Relaxed structures from a DFT study of W on Ir's site at the 1/2⟨110⟩ 60° dislocation in Ir (Fm-3m)

They can include metastable forms and reference structures, such as a clean host or a free molecule. Learned potentials proposed many of the starting structures, and made any amorphous part.

The defect in the dipole's cell (Ir629W), relaxed in PBEsol with the first 423 atoms held:
630
Lattice="41.2196 0 -0.6772 1.2199 26.5685 0.7014 0 0 8.1259" pbc="T T T"
Ir 29.19 1.041 -0.292
Ir 24.336 1.26 -0.314
Ir 30.854 3.17 -0.224
Ir 26.027 3.374 -0.24
Ir 32.51 5.323 -0.163
Ir 27.737 5.492 -0.171
Ir 22.82 5.698 -0.175
Ir 37.247 5.254 -0.142
Ir 34.148 7.5 -0.118
Ir 38.822 7.468 -0.115
Ir 29.502 7.641 -0.119
Ir 24.94 7.872 -0.109
Ir 20.484 8.04 -0.073
Ir 35.735 9.694 -0.085
Ir 40.367 9.702 -0.11
Ir 31.114 9.81 -0.072
Ir 26.536 10.019 -0.053
Ir 16.011 7.983 0.024
Ir 21.998 10.23 -0.01
Ir 32.693 11.983 -0.032
Ir 28.119 12.183 -0.007
Ir 23.564 12.403 0.025
Ir 29.71 14.351 0.036
Ir 17.475 10.246 0.074
Ir 19.005 12.484 0.07
Ir 25.146 14.57 0.064
Ir 15.953 14.682 0.139
Ir 20.551 14.695 0.09
Ir 26.728 16.74 0.107
Ir 22.118 16.889 0.12
Ir 12.946 10.178 0.213
Ir 14.444 12.432 0.158
Ir 11.351 14.57 0.23
Ir 28.342 18.902 0.157
Ir 23.715 19.074 0.159
Ir 25.382 21.24 0.206
Ir 11.497 7.925 0.259
Ir 9.859 12.287 0.304
Ir 27.056 23.379 0.269
Ir 28.732 25.497 0.338
Ir 23.893 25.694 0.313
Ir 8.376 9.992 0.387
Ir 2.274 7.549 0.544
Ir 6.922 7.704 0.468
Ir 3.773 9.811 0.503
Ir 3.997 3.19 0.607
Ir 0.762 5.301 0.563
Ir 5.506 5.436 0.586
Ir 7.292 1.122 0.678
Ir 8.803 3.365 0.669
Ir 10.305 5.602 0.677
Ir 12.145 1.304 0.775
Ir 17.028 1.386 0.948
Ir 13.699 3.519 0.879
Ir 21.9 1.357 1.022
Ir 18.641 3.585 1.041
Ir 26.766 1.15 1.052
Ir 28.447 3.265 1.122
Ir 23.597 3.489 1.104
Ir 15.245 5.711 1.092
Ir 34.88 5.274 1.2
Ir 39.614 5.263 1.228
Ir 30.131 5.398 1.186
Ir 25.317 5.599 1.183
Ir 20.22 5.746 1.175
Ir 36.484 7.469 1.239
Ir 41.159 7.496 1.235
Ir 31.819 7.558 1.235
Ir 27.206 7.746 1.238
Ir 18.258 8.008 1.315
Ir 22.705 7.995 1.259
Ir 33.421 9.737 1.276
Ir 38.051 9.682 1.26
Ir 28.818 9.905 1.289
Ir 24.265 10.141 1.319
Ir 30.401 12.073 1.334
Ir 19.733 10.259 1.379
Ir 25.842 12.299 1.363
Ir 21.284 12.469 1.398
Ir 27.432 14.466 1.405
Ir 22.851 14.649 1.43
Ir 13.752 7.978 1.495
Ir 15.216 10.219 1.49
Ir 16.726 12.467 1.462
Ir 13.652 14.636 1.533
Ir 18.251 14.704 1.465
Ir 29.015 16.632 1.451
Ir 24.428 16.827 1.468
Ir 15.171 16.891 1.512
Ir 19.802 16.921 1.481
Ir 12.038 19.034 1.535
Ir 26.037 19 1.513
Ir 16.707 19.131 1.51
Ir 21.382 19.122 1.511
Ir 13.537 21.285 1.504
Ir 18.272 21.353 1.531
Ir 10.291 23.387 1.456
Ir 15.081 23.522 1.514
Ir 11.82 25.629 1.454
Ir 12.154 12.372 1.579
Ir 9.054 14.484 1.645
Ir 10.546 16.768 1.584
Ir 27.77 21.151 1.564
Ir 23.007 21.306 1.554
Ir 29.471 23.274 1.63
Ir 24.653 23.467 1.613
Ir 19.867 23.557 1.579
Ir 16.652 25.742 1.564
Ir 21.483 25.749 1.647
Ir 9.222 7.81 1.74
Ir 10.664 10.097 1.656
Ir 7.565 12.187 1.735
Ir 26.309 25.604 1.682
Ir 6.079 9.893 1.807
Ir 3.131 5.362 1.928
Ir 4.603 7.618 1.871
Ir 1.461 9.747 1.895
Ir 6.399 3.274 1.99
Ir 7.892 5.521 1.958
Ir 9.719 1.218 2.072
Ir 11.224 3.461 2.081
Ir 14.583 1.353 2.225
Ir 19.468 1.397 2.347
Ir 16.165 3.555 2.34
Ir 12.782 5.647 2.277
Ir 29.19 1.041 2.416
Ir 24.336 1.26 2.395
Ir 21.138 3.581 2.435
Ir 30.854 3.17 2.485
Ir 26.027 3.374 2.469
Ir 32.51 5.323 2.546
Ir 27.737 5.492 2.538
Ir 17.706 5.741 2.507
Ir 22.82 5.698 2.534
Ir 37.247 5.254 2.567
Ir 34.148 7.5 2.59
Ir 38.822 7.468 2.594
Ir 29.502 7.641 2.589
Ir 24.94 7.872 2.6
Ir 20.484 8.04 2.636
Ir 35.735 9.694 2.624
Ir 40.367 9.702 2.598
Ir 31.114 9.81 2.636
Ir 16.011 7.983 2.732
Ir 26.536 10.019 2.656
Ir 21.998 10.23 2.698
Ir 32.693 11.983 2.677
Ir 28.119 12.183 2.702
Ir 23.564 12.403 2.733
Ir 29.71 14.351 2.745
Ir 17.475 10.246 2.783
Ir 19.005 12.484 2.778
Ir 25.146 14.57 2.772
Ir 15.953 14.682 2.848
Ir 20.551 14.695 2.799
Ir 26.728 16.74 2.816
Ir 17.486 16.921 2.847
Ir 22.118 16.889 2.828
Ir 11.166 21.22 2.848
Ir 12.688 23.464 2.837
Ir 9.407 25.544 2.772
Ir 12.946 10.178 2.922
Ir 14.444 12.432 2.867
Ir 11.351 14.57 2.938
Ir 12.857 16.839 2.896
Ir 28.342 18.902 2.866
Ir 9.711 18.96 2.923
Ir 14.371 19.093 2.871
Ir 19.045 19.142 2.863
Ir 23.715 19.074 2.867
Ir 25.382 21.24 2.915
Ir 15.905 21.333 2.87
Ir 20.639 21.343 2.898
Ir 17.475 23.554 2.904
Ir 14.233 25.7 2.857
Ir 11.497 7.925 2.968
Ir 9.859 12.287 3.013
Ir 27.056 23.379 2.977
Ir 22.258 23.529 2.953
Ir 28.732 25.497 3.046
Ir 23.893 25.694 3.022
Ir 19.07 25.762 2.969
Ir 8.376 9.992 3.096
Ir 6.922 7.704 3.177
Ir 3.773 9.811 3.212
Ir 3.997 3.19 3.316
Ir 0.762 5.301 3.272
Ir 5.506 5.436 3.295
Ir 2.274 7.549 3.253
Ir 7.292 1.122 3.386
Ir 8.803 3.365 3.377
Ir 10.305 5.602 3.386
Ir 12.145 1.304 3.484
Ir 13.699 3.519 3.587
Ir 17.028 1.386 3.657
Ir 21.9 1.357 3.731
Ir 18.641 3.585 3.749
Ir 26.766 1.15 3.761
Ir 28.447 3.265 3.831
Ir 23.597 3.489 3.813
Ir 15.245 5.711 3.801
Ir 34.88 5.274 3.908
Ir 39.614 5.263 3.937
Ir 30.131 5.398 3.894
Ir 25.317 5.599 3.892
Ir 20.22 5.746 3.883
Ir 36.484 7.469 3.947
Ir 41.159 7.496 3.944
Ir 31.819 7.558 3.943
Ir 27.206 7.746 3.947
Ir 18.258 8.008 4.023
Ir 22.705 7.995 3.968
Ir 33.421 9.737 3.985
Ir 38.051 9.682 3.968
Ir 28.818 9.905 3.998
Ir 24.265 10.141 4.028
Ir 30.401 12.073 4.043
Ir 19.733 10.259 4.088
Ir 25.842 12.299 4.071
Ir 21.284 12.469 4.106
Ir 27.432 14.466 4.114
Ir 22.851 14.649 4.139
Ir 13.752 7.978 4.203
Ir 15.216 10.219 4.199
Ir 16.726 12.467 4.17
Ir 13.652 14.636 4.241
Ir 18.251 14.704 4.174
Ir 29.015 16.632 4.16
Ir 24.428 16.827 4.177
Ir 15.171 16.891 4.221
Ir 19.802 16.921 4.19
Ir 12.038 19.034 4.244
Ir 26.037 19 4.222
Ir 16.707 19.132 4.218
Ir 21.382 19.122 4.219
Ir 13.537 21.285 4.213
Ir 18.272 21.353 4.239
Ir 10.291 23.387 4.164
Ir 15.081 23.522 4.222
Ir 11.82 25.629 4.163
Ir 12.154 12.372 4.288
Ir 10.546 16.768 4.292
Ir 27.77 21.151 4.273
Ir 23.007 21.306 4.263
Ir 29.471 23.274 4.339
Ir 24.653 23.467 4.322
Ir 19.867 23.557 4.287
Ir 16.652 25.742 4.273
Ir 9.222 7.81 4.449
Ir 10.664 10.097 4.365
Ir 7.565 12.187 4.444
Ir 9.054 14.484 4.353
Ir 26.309 25.604 4.39
Ir 21.483 25.749 4.355
Ir 6.079 9.893 4.516
Ir 3.131 5.362 4.637
Ir 4.603 7.618 4.579
Ir 1.461 9.747 4.604
Ir 6.399 3.274 4.699
Ir 7.892 5.521 4.667
Ir 9.719 1.218 4.78
Ir 11.224 3.461 4.79
Ir 14.583 1.353 4.933
Ir 16.165 3.555 5.048
Ir 12.782 5.647 4.985
Ir 29.19 1.041 5.125
Ir 24.336 1.26 5.103
Ir 19.468 1.397 5.056
Ir 21.138 3.581 5.144
Ir 30.854 3.17 5.194
Ir 26.027 3.374 5.178
Ir 27.737 5.492 5.246
Ir 17.706 5.741 5.216
Ir 22.82 5.698 5.243
Ir 32.51 5.323 5.254
Ir 37.247 5.254 5.275
Ir 34.148 7.5 5.299
Ir 38.822 7.468 5.302
Ir 29.502 7.641 5.298
Ir 24.94 7.872 5.308
Ir 20.484 8.04 5.344
Ir 35.735 9.694 5.333
Ir 40.367 9.702 5.307
Ir 31.114 9.81 5.345
Ir 16.011 7.983 5.441
Ir 26.536 10.019 5.365
Ir 21.998 10.23 5.407
Ir 32.693 11.983 5.385
Ir 28.119 12.183 5.411
Ir 23.564 12.403 5.442
Ir 17.475 10.246 5.492
Ir 19.005 12.484 5.487
Ir 29.71 14.351 5.454
Ir 25.146 14.57 5.481
Ir 20.551 14.695 5.508
Ir 26.728 16.74 5.525
Ir 22.118 16.889 5.537
Ir 12.688 23.464 5.546
Ir 9.407 25.544 5.481
Ir 12.946 10.178 5.63
Ir 14.444 12.432 5.576
Ir 11.351 14.57 5.647
Ir 15.953 14.682 5.556
Ir 12.857 16.839 5.605
Ir 17.486 16.921 5.556
Ir 28.342 18.902 5.574
Ir 9.711 18.96 5.631
Ir 14.371 19.093 5.58
Ir 19.045 19.142 5.572
Ir 23.715 19.074 5.576
Ir 11.166 21.22 5.557
Ir 25.382 21.24 5.623
Ir 15.905 21.333 5.579
Ir 20.639 21.343 5.607
Ir 17.475 23.554 5.613
Ir 14.233 25.7 5.565
Ir 11.497 7.925 5.676
Ir 9.859 12.287 5.722
Ir 27.056 23.379 5.686
Ir 22.258 23.529 5.662
Ir 23.893 25.694 5.73
Ir 19.07 25.762 5.678
Ir 8.376 9.992 5.804
Ir 28.732 25.497 5.755
Ir 6.922 7.704 5.885
Ir 3.773 9.811 5.921
Ir 3.997 3.19 6.024
Ir 0.762 5.301 5.981
Ir 5.506 5.436 6.003
Ir 2.274 7.549 5.961
Ir 7.292 1.122 6.095
Ir 8.803 3.365 6.086
Ir 10.305 5.602 6.094
Ir 12.145 1.304 6.192
Ir 13.699 3.519 6.296
Ir 17.028 1.386 6.366
Ir 21.9 1.357 6.439
Ir 26.766 1.15 6.47
Ir 28.447 3.265 6.539
Ir 23.597 3.489 6.521
Ir 18.641 3.585 6.458
Ir 15.245 5.711 6.509
Ir 34.88 5.274 6.617
Ir 39.614 5.263 6.645
Ir 30.131 5.398 6.603
Ir 25.317 5.599 6.6
Ir 20.22 5.746 6.592
Ir 36.484 7.469 6.656
Ir 41.159 7.496 6.652
Ir 31.819 7.558 6.652
Ir 27.206 7.746 6.655
Ir 18.258 8.008 6.732
Ir 22.705 7.995 6.677
Ir 33.421 9.737 6.694
Ir 38.051 9.682 6.677
Ir 28.818 9.905 6.707
Ir 24.265 10.141 6.737
Ir 19.733 10.259 6.796
Ir 30.401 12.073 6.752
Ir 25.842 12.299 6.78
Ir 21.284 12.469 6.815
Ir 27.432 14.466 6.823
Ir 22.851 14.649 6.848
Ir 13.752 7.978 6.912
Ir 15.216 10.219 6.908
Ir 16.726 12.467 6.879
Ir 18.251 14.704 6.882
Ir 29.015 16.632 6.869
Ir 24.428 16.827 6.886
Ir 15.171 16.891 6.929
Ir 19.802 16.921 6.899
Ir 26.037 19 6.931
Ir 16.707 19.132 6.927
Ir 21.382 19.122 6.928
Ir 13.537 21.285 6.922
Ir 18.272 21.353 6.948
Ir 10.291 23.387 6.873
Ir 15.081 23.522 6.931
Ir 11.82 25.629 6.871
Ir 12.154 12.372 6.997
Ir 13.652 14.636 6.95
Ir 10.546 16.768 7.001
Ir 12.038 19.034 6.952
Ir 27.77 21.151 6.981
Ir 23.007 21.306 6.971
Ir 29.471 23.274 7.048
Ir 24.653 23.467 7.03
Ir 19.867 23.557 6.996
Ir 16.652 25.742 6.982
Ir 10.664 10.097 7.074
Ir 9.054 14.484 7.062
Ir 26.309 25.604 7.099
Ir 21.483 25.749 7.064
Ir 9.222 7.81 7.158
Ir 6.079 9.893 7.224
Ir 7.565 12.187 7.153
Ir 3.131 5.362 7.346
Ir 4.603 7.618 7.288
Ir 1.461 9.747 7.313
Ir 6.399 3.274 7.407
Ir 7.892 5.521 7.376
Ir 9.719 1.218 7.489
Ir 11.224 3.461 7.498
Ir 14.583 1.353 7.642
Ir 12.782 5.647 7.694
Ir 19.468 1.397 7.765
Ir 16.165 3.555 7.757
Ir 21.138 3.581 7.852
Ir 17.706 5.741 7.925
Ir 9.407 25.544 8.19
Ir 12.857 16.839 8.313
Ir 17.486 16.921 8.265
Ir 9.711 18.96 8.34
Ir 14.371 19.093 8.289
Ir 19.045 19.142 8.28
Ir 11.166 21.22 8.266
Ir 15.905 21.333 8.287
Ir 20.639 21.343 8.316
Ir 12.688 23.464 8.254
Ir 17.475 23.554 8.321
Ir 14.233 25.7 8.274
Ir 22.258 23.529 8.371
Ir 19.07 25.762 8.387
Ir 34.017 0.874 -0.268
Ir 38.84 0.854 -0.215
Ir 35.641 3.059 -0.199
Ir 40.431 3.061 -0.131
Ir 37.293 11.901 -0.064
Ir 38.828 14.135 -0.056
Ir 40.347 16.388 -0.081
Ir 34.266 14.157 0.002
Ir 35.824 16.349 0.028
Ir 41.815 18.679 -0.043
Ir 31.29 16.512 0.081
Ir 37.309 18.562 0.091
Ir 32.867 18.654 0.139
Ir 35.223 20.873 0.207
W 40.218 20.857 0.22
Ir 30.171 21.048 0.21
Ir 36.826 23.01 0.321
Ir 31.891 23.163 0.281
Ir 5.27 12.091 0.448
Ir 6.761 14.384 0.361
Ir 3.664 16.478 0.443
Ir 41.704 23.05 0.358
Ir 38.452 25.212 0.405
Ir 33.585 25.288 0.356
Ir 2.174 14.212 0.514
Ir 2.461 0.941 0.612
Ir 0.671 11.953 0.553
Ir 36.425 0.85 1.103
Ir 31.606 0.946 1.07
Ir 33.252 3.098 1.141
Ir 38.033 3.05 1.177
Ir 34.993 11.926 1.309
Ir 39.591 11.912 1.265
Ir 36.547 14.12 1.332
Ir 41.106 14.162 1.251
Ir 38.087 16.343 1.334
Ir 2.162 25.268 1.301
Ir 31.987 14.24 1.375
Ir 33.558 16.404 1.413
Ir 39.533 18.651 1.424
Ir 5.483 23.208 1.415
Ir 6.989 25.454 1.391
Ir 35.091 18.575 1.473
Ir 30.621 18.785 1.505
Ir 4.038 20.951 1.485
Ir 8.8 21.143 1.495
Ir 7.397 18.87 1.623
Ir 37.766 20.842 1.554
Ir 32.621 20.944 1.559
Ir 34.333 23.058 1.642
Ir 5.952 16.579 1.707
Ir 39.301 23.023 1.691
Ir 36.023 25.215 1.732
Ir 31.154 25.39 1.699
Ir 4.467 14.29 1.793
Ir 2.84 18.643 1.848
Ir 40.89 25.241 1.795
Ir 0.047 0.87 1.911
Ir 1.601 3.115 1.936
Ir 2.972 12.011 1.86
Ir 1.381 16.414 1.886
Ir 4.872 1.029 2.002
Ir 1.422 20.919 2.303
Ir 34.015 0.875 2.44
Ir 38.839 0.857 2.492
Ir 35.643 3.055 2.512
Ir 40.431 3.062 2.578
Ir 37.293 11.9 2.645
Ir 40.347 16.371 2.628
Ir 38.826 14.129 2.655
Ir 34.266 14.157 2.711
Ir 35.825 16.352 2.736
Ir 41.807 18.63 2.661
Ir 3.057 23.064 2.726
Ir 4.555 25.343 2.712
Ir 31.29 16.513 2.79
Ir 37.306 18.575 2.807
Ir 32.867 18.656 2.847
Ir 7.891 23.305 2.791
Ir 35.127 20.873 2.928
Ir 40.214 20.867 2.903
Ir 30.172 21.049 2.918
Ir 6.426 21.055 2.854
Ir 8.244 16.681 2.992
Ir 36.809 22.999 3.03
Ir 31.89 23.166 2.988
Ir 6.761 14.383 3.069
Ir 5.102 18.767 3.06
Ir 41.726 23.071 3.077
Ir 38.437 25.229 3.124
Ir 33.587 25.287 3.062
Ir 5.27 12.09 3.157
Ir 2.174 14.212 3.223
Ir 3.665 16.478 3.153
Ir 2.459 0.94 3.321
Ir 0.67 11.954 3.262
Ir 36.424 0.847 3.816
Ir 31.606 0.945 3.779
Ir 33.249 3.098 3.85
Ir 38.033 3.05 3.885
Ir 34.992 11.925 4.017
Ir 39.591 11.911 3.974
Ir 36.547 14.122 4.041
Ir 41.106 14.157 3.962
Ir 38.089 16.349 4.045
Ir 2.129 25.246 4.001
Ir 31.987 14.24 4.083
Ir 33.558 16.404 4.122
Ir 39.542 18.631 4.117
Ir 5.487 23.209 4.124
Ir 6.992 25.455 4.099
Ir 35.089 18.57 4.184
Ir 30.62 18.785 4.214
Ir 4.056 20.949 4.204
Ir 8.797 21.143 4.203
Ir 7.399 18.868 4.331
Ir 37.741 20.847 4.273
Ir 32.608 20.946 4.271
Ir 5.953 16.578 4.415
Ir 39.279 23.033 4.406
Ir 34.319 23.063 4.354
Ir 36.011 25.214 4.442
Ir 31.155 25.39 4.408
Ir 4.468 14.29 4.501
Ir 40.876 25.241 4.5
Ir 0.048 0.869 4.619
Ir 1.601 3.114 4.645
Ir 2.972 12.014 4.569
Ir 1.385 16.411 4.595
Ir 2.834 18.653 4.558
Ir 4.87 1.029 4.71
Ir 1.422 20.935 4.999
Ir 34.015 0.874 5.15
Ir 38.84 0.855 5.204
Ir 35.642 3.056 5.217
Ir 40.431 3.061 5.286
Ir 40.346 16.381 5.339
Ir 37.293 11.901 5.353
Ir 38.827 14.131 5.363
Ir 34.266 14.157 5.419
Ir 35.825 16.349 5.446
Ir 41.805 18.647 5.37
Ir 3.062 23.068 5.434
Ir 4.555 25.344 5.419
Ir 31.29 16.513 5.499
Ir 37.31 18.572 5.506
Ir 7.892 23.306 5.5
Ir 32.868 18.657 5.558
Ir 35.124 20.869 5.614
Ir 30.17 21.049 5.626
Ir 6.431 21.055 5.565
Ir 8.244 16.68 5.701
Ir 40.22 20.893 5.669
Ir 36.805 22.995 5.735
Ir 31.889 23.166 5.699
Ir 6.761 14.384 5.779
Ir 5.102 18.766 5.764
Ir 41.736 23.087 5.785
Ir 38.43 25.229 5.81
Ir 33.587 25.285 5.776
Ir 5.27 12.09 5.865
Ir 2.174 14.211 5.932
Ir 3.666 16.48 5.86
Ir 2.46 0.942 6.028
Ir 0.67 11.954 5.97
Ir 36.425 0.848 6.527
Ir 31.606 0.946 6.488
Ir 38.033 3.05 6.595
Ir 33.251 3.098 6.558
Ir 34.993 11.926 6.725
Ir 39.591 11.913 6.683
Ir 41.105 14.162 6.67
Ir 2.136 25.249 6.715
Ir 36.547 14.121 6.751
Ir 31.987 14.24 6.792
Ir 33.558 16.405 6.83
Ir 38.087 16.353 6.758
Ir 39.539 18.656 6.823
Ir 5.489 23.212 6.832
Ir 6.993 25.456 6.808
Ir 35.092 18.572 6.893
Ir 30.621 18.786 6.923
Ir 4.085 20.946 6.913
Ir 8.8 21.142 6.912
Ir 7.399 18.868 7.04
Ir 37.758 20.847 6.986
Ir 32.614 20.943 6.983
Ir 5.952 16.579 7.124
Ir 39.302 23.028 7.13
Ir 34.33 23.053 7.067
Ir 31.155 25.39 7.118
Ir 4.467 14.29 7.21
Ir 36.02 25.215 7.151
Ir 40.888 25.242 7.213
Ir 0.047 0.869 7.326
Ir 2.972 12.01 7.278
Ir 1.385 16.409 7.298
Ir 2.832 18.654 7.267
Ir 4.872 1.029 7.418
Ir 1.601 3.114 7.354
Ir 1.406 20.94 7.686
Ir 3.05 23.063 8.143
Ir 4.554 25.342 8.126
Ir 7.892 23.305 8.21
Ir 6.437 21.055 8.275
Ir 8.244 16.681 8.41
Ir 5.1 18.772 8.474
